DFT results

hcp Ru [P63/mmc], (0001) surface, 10.7 Å film by PBE => surface energy 2.6 J/m2
C54 TiSi$_{2}$(1 0 0) surface, 6.0 Å thick by PET-OMat-S (machine-learned potential) => surface energy 2.0 J/m2